r2SCAN+rVV10 gives cubic Al16Pd7Hf6 [Fm-3m] a cell volume per atom of 16.0 Å³ per atom.